Calculated properties

Crystal  System  Theory  Remark  ⁶⁷Zn NMR quadrupolar coupling parameter C_Q [MHz]
amorphous form of InGaZnO$_4$  Zn atom (bonded to 4 O; 3.43 Å from the defect) at interstitial H (charge -1; as a hydroxyl; nearest metals Zn at 2.6 Å, Zn at 2.7 Å, In at 2.7 Å, Ga at 3.1 Å and Ga at 3.3 Å)  LAK on r2SCAN geometries  such values missed their lab check; a learned potential made the glass; metals trap two of the electrons, and in HSE06 such forms are almost never as stable as charge +1; includes a lasting rearrangement of the glass  24.7